compound	space group	case	theory	remark	result
Sc<sub>4</sub>RhGa<sub>3</sub>(110)	P4/mmm, #123	film thickness 9.3 Å	r²SCAN	-	work function φ 3.9 eV
WAs2	C2/m	neutral W-on-As antisite (8-fold site), 36-atom cell, As-rich	HSE	doubtful: it includes the strain energy of another functional's geometry	ΔE<sub>f</sub> 2.9 eV
NiPd<sub>3</sub>Cu<sub>8</sub>Si<sub>4</sub>	Immm, #71	-	PET-OMat-S (machine-learned potential)	doubtful: the cell and its end members may not have kept one structure	alloy formation enthalpy from the I4/mmm parent compounds NiCu<sub>2</sub>Si and PdCu<sub>2</sub>Si 2.803 meV per atom
Ga<sub>8</sub>Sn	I4/mmm, #139	-	r²SCAN	-	theoretical energy gap 0.0 eV
Ti<sub>2</sub>Ir<sub>3</sub>Sn<sub>2</sub>(11-20)	R3m, #160	film thickness 6.6 Å	r²SCAN	-	theoretical energy gap 0.0 eV
LuScCl<sub>4</sub>Br<sub>2</sub>	C2, #5	-	rev-vdW-DF2	-	V/N 28 A^3/atom
NbNiSi	Imma, #74	neutral Ni vacancy (V<sub>Ni</sub>), 36 atoms/cell	r²SCAN	-	mean outward NN displacement Δr around the defect -0.056 Å; greatest distance moved by any host atom 0.071 Å
NiCu5Al4	Cm	-	HSE	-	density of states within about 0.2 eV of the Fermi energy 0.231 states/eV per atom